[r²SCAN+rVV10] Ir_2 on α-cristobalite SiO2(101) with 4.9 F/nm², most stable 3D or vertical isomer: shortest Ir-Ir distance in the cluster = 2.20 Å, closest contact with a surface O atom = 2.35 Å, Q_Bader of the cluster = 0.04 e, total Hirshfeld spin moment of the cluster = 3.9 μB, metal–support adhesion energy of the whole cluster, with the free cluster held in its adsorbed shape (positive if bound) = 0.74 eV